First-principles data

monoclinic Ca₂TiVN₄ (P2₁/m) | DFT (r2SCAN) | shear modulus 64 GPa | Young's modulus 166 GPa
monoclinic ScTi₅N₆ (C2/m) | DFT (r2SCAN) | volume 9.7 Å³/atom